DFT results

DD-RSH-CAM gives the point defect Bi_S in hexagonal CdS a shortest Bi–S bond length, q = +3 of 2.75 angstrom, a distance of the Bi atom from the lattice site, charge +3 of 2.26 angstrom, a shortest Bi–Cd bond length, q = +1 of 2.86 angstrom, a distance of the Bi atom from the lattice site, charge +1 of 0.09 angstrom, a shortest Bi–Cd bond length, q = 0 of 2.79 angstrom and a distance of the Bi atom from the lattice site, charge 0 of 0.08 angstrom.